First-principles data

With DFT (r2SCAN), we obtain for Pt2MgLiSb2 (I-42d) a crystallographic density D_x of 9.14 g/cm³, a cohesive energy of 4.01 eV/atom and a DOS(E_F) of 0.46 per eV per atom.